Simulation summary

At the binary-encounter-Bethe (BEB) theory on Hartree-Fock orbitals with an ωB97M-V threshold level, gaseous BH2(PH3) (name: dihydrido(phosphine)boron) (remark: this method missed its lab check) shows a maximum total electron-impact ionization cross section of 7.78 Å².
According to binary-encounter-Bethe (BEB) theory on G0W0 levels//ωB97X-D3(BJ), gaseous AlMe3(NCMe) (name: (acetonitrile)trimethylaluminium) (remark: this method missed its lab check) has a maximum total electron-impact ionization cross section of 20.5 Å².
At the binary-encounter-Bethe (BEB) theory on Hartree-Fock orbitals with an ωB97M-V threshold level, gaseous NbO(OH)(OiPr)2 (name: hydroxodiisopropoxooxoniobium) (remark: not checked against measurements) shows a maximum total electron-impact ionization cross section of 24.6 Å² and an electron energy at the peak of the ionisation cross section of 86 eV.
At the binary-encounter-Bethe (BEB) theory on Hartree-Fock orbitals with an ωB97M-V threshold level, gaseous ZrH(iPr)3 (name: hydridotriisopropylzirconium) (remark: not checked against measurements) shows a maximum total electron-impact ionization cross section of 30.0 Å² and an electron energy at the peak of the ionisation cross section of 72 eV.
At the binary-encounter-Bethe (BEB) theory on Hartree-Fock orbitals with an ωB97M-V threshold level, gaseous SnCl4(OH2) (name: aquatetrachlorotin) (remark: this method missed its lab check) shows a maximum total electron-impact ionization cross section of 17.3 Å².
At the binary-encounter-Bethe (BEB) theory on G0W0 levels//ωB97X-D3(BJ) level, gaseous C(OH) (name: hydroxocarbon) (remark: this method missed its lab check) shows a maximum total electron-impact ionization cross section of 3.87 Å².
At the binary-encounter-Bethe (BEB) theory on G0W0 levels//ωB97X-D3(BJ) level, gaseous ZnCl(NiPr2) (name: chloro(diisopropylamido)zinc) (remark: this method missed its lab check) shows a maximum total electron-impact ionization cross section of 25.6 Å².
According to binary-encounter-Bethe (BEB) theory on Hartree-Fock orbitals with an ωB97M-V threshold, gaseous TeO2Br2 (name: dibromodioxotellurium) (remark: this method missed its lab check) has a maximum total electron-impact ionization cross section of 12.7 Å².
According to binary-encounter-Bethe (BEB) theory on G0W0 levels//ωB97X-D3(BJ), gaseous MnOCl2 (name: dichlorooxomanganese) (remark: not checked against measurements) has a maximum total electron-impact ionization cross section of 11.1 Å² and an electron energy at the peak of the ionisation cross section of 82 eV.
According to binary-encounter-Bethe (BEB) theory on G0W0 levels//ωB97X-D3(BJ), gaseous ScEt3 (name: triethylscandium) (remark: not checked against measurements) has a maximum total electron-impact ionization cross section of 23.8 Å² and an electron energy at the peak of the ionisation cross section of 69 eV.
At the binary-encounter-Bethe (BEB) theory on G0W0 levels//ωB97X-D3(BJ) level, gaseous PH(NEt2)2 (name: bis(diethylamino)phosphine) (remark: this method missed its lab check) shows a maximum total electron-impact ionization cross section of 33.0 Å².
At the binary-encounter-Bethe (BEB) theory on Hartree-Fock orbitals with an ωB97M-V threshold level, gaseous SiEt(NMe2)2 (name: bis(dimethylamido)(ethyl)silicon) (remark: this method missed its lab check) shows a maximum total electron-impact ionization cross section of 24.2 Å².
According to binary-encounter-Bethe (BEB) theory on G0W0 levels//ωB97X-D3(BJ), gaseous TiCl(NMe2)2 (name: chlorobis(dimethylamido)titanium) (remark: not checked against measurements) has a maximum total electron-impact ionization cross section of 24.9 Å² and an electron energy at the peak of the ionisation cross section of 73 eV.